Calculated properties

At the DFT-r2SCAN level, AlIrPr$_{4}$ in F-43m shows a G of 24 GPa and a Young's modulus of 63 GPa.
According to derived from AMSET without the carriers' screening of phonons (r2SCAN's bands fitted to HSE06's, with spin-orbit coupling), and from the phonons' Boltzmann equation (r2SCAN), Mg2InSbN4 in Pmn21 has a maximum n-type thermoelectric figure of merit at 900 K (κ$_{L}$ scaled from 300 K) of 0.0269.